formula  space group  case  method  remark  surface energy [J/m2]  measured
NbRhSi  Pnma  (001) surface  r2SCAN+rVV10  -  3.2  -
NiCoU  Imma, No. 74  (101)-oriented surface  r2SCAN meta-GGA  -  1.9  -
La4Ga2O9  P21/c  (011) surface  r2SCAN meta-GGA  -  1.0  -
hexagonal diamond elemental silicon  P6_3/mmc, No. 194  (20-21)-oriented surface  r2SCAN meta-GGA  -  1.4  Si (Fd-3m): surface energy = 1.24 J/m² (single crystal, solid-vapour)
barium tetragermanate-type BaSi4O9  P321, No. 150  (11-21)-oriented surface  r2SCAN meta-GGA  -  1.2  -
FeY6Sb2  P-62m, No. 189  (21-30)-oriented surface  r2SCAN meta-GGA  -  1.0  -
Pd5Se8  F-43m  (211) surface  r2SCAN meta-GGA  -  0.5  -
V2WOs  Fm-3m  (110) surface  r2SCAN meta-GGA  -  3.3  -
Bi2Au2Ca3  Immm, No. 71  (114)-oriented surface  r2SCAN+rVV10  -  0.6  -
InCd2CuSe4  Cm, No. 8  (010)-oriented surface  r2SCAN+rVV10  -  0.5  -
Ga3IrTi2  P6_3/mmc, No. 194  (20-21)-oriented surface  r2SCAN meta-GGA  -  1.4  -
Cu5Er4P7  I-42m, No. 121  (101)-oriented surface  r2SCAN meta-GGA  -  1.1  -
B2 CoHf  -  (211)-oriented surface  r2SCAN meta-GGA  -  2.5  -
LiCu7Ga8O16  P1  (-111) surface  r2SCAN meta-GGA  may be polar  0.8  -
GaNiNd  Pnma, No. 62  (210)-oriented surface, spin-restricted  r2SCAN meta-GGA  -  1.3  -
Al7Ca2  R-3m, No. 166  (10-11)-oriented surface  DFT-LDA  -  1.0  -